A surface N atom (bonded to 3 Si; 0.4 Å below the surface's top heavy atom; one of 12 alike) of clean β-Si3N4(10-10) surface was studied in r²SCAN+rVV10, where its shortest bond length N-Si equals 1.63 Å and its longest bond length N-Si equals 1.77 Å.